Simulation summary

## H adatom on Ir(111) already carrying 5.8 O atoms/nm², surface cell area 1.03 nm²
rev-vdW-DF2 results
shortest H-Ir distance (adsorbate H, surface Ir): 1.60 Å